ωB97M-V//ωB97X-D3(BJ) run on gaseous SnCl2(OtBu), name: (tert-butoxo)dichlorotin finished: Sn 5s share of the orbital emptied by vertical ionization = 28 %, Cl 3p share of the orbital emptied by vertical ionization = 27 %, Sn 5p share of the orbital emptied by vertical ionization = 22 %, O 2p share of the orbital emptied by vertical ionization = 15 %, root-mean-square radius of the orbital emptied by vertical ionization = 2.1 Å